DFT results

Crystal; Space group; System; Method; Remark; E_surf [J m⁻²]
HfB12; Fm-3m; (001) surface, 7.3 Å film; TM; -; 4.18
monoclinic ordered Hf₀.₅Ti₀.₅N(100) slab; C2/m, no. 12; thickness t = 13.9 Å; r2SCAN meta-GGA; -; 2.84
tetragonal Al₅CoCuPt(110) slab; P4mm, no. 99; thickness t = 8.0 Å; MACE-MPA-0 (machine-learned potential); -; 1.18
tetragonal SiTe₄Tl₂Zn(100) slab; I-42m, no. 121; thickness t = 8.3 Å; GGA-PBEsol; -; 0.20
monoclinic ordered GaP₀.₂As₀.₄Sb₀.₄(010) slab; Cm, no. 8; thickness t = 8.2 Å; GGA-PBEsol; -; 0.62
L21 Ag₂InY(110) slab; -; thickness t = 7.3 Å; r2SCAN meta-GGA; -; 1.11
In2SnBr2I2; C2/m; (110) surface, 12.4 Å film; r2SCAN meta-GGA; -; 0.11
Mg4Ag5Zn; P4/mmm; (110) surface, 4.6 Å film; HSE06 hybrid DFT; doubtful: it includes the strain energy of another functional's geometry; 0.84
monoclinic BiC₄Y₈(110) slab; C2/m, no. 12; thickness t = 3.5 Å; HSE06 hybrid DFT; doubtful: it includes the strain energy of another functional's geometry; 0.99
monoclinic CHf₅N₄(100) slab; C2/m, no. 12; thickness t = 13.9 Å; r2SCAN meta-GGA; -; 2.59
orthorhombic GeInLa₂(010) slab; Amm2, no. 38; thickness t = 13.9 Å; HISS; doubtful: it includes the strain energy of another functional's geometry; 1.12
tetragonal AlCaPdSi₂(100) slab; I-4m2, no. 119; thickness t = 8.1 Å; MACE-MPA-0 (machine-learned potential); -; 1.06